Computed values

| Formula | Case | Method | Remark | Result |
|---|---|---|---|---|
| SiFI3 adsorbed on Si-terminated MnP-type RhSi(011) (axes b < a < c) | - | rev-vdW-DF2 | some starts fell apart, so it may be short-lived | shortest bond from adsorbate I to surface Rh 2.91 Å; shortest bond from adsorbate I to surface Si 3.13 Å; F-Si bond length within the adsorbate 1.60 Å; longest Si-I bond length within the adsorbate 2.51 Å |
| SiI4 adsorbed on the clean Rh(111) surface | coverage 1.01 per nm², reacted: split into SiI (on Rh) and 3 × I (on Rh), 3 I-Si bonds opened | r2SCAN+rVV10 | - | shortest bond from adsorbate I to surface Rh 2.64 Å; shortest bond from adsorbate Si to surface Rh 2.27 Å |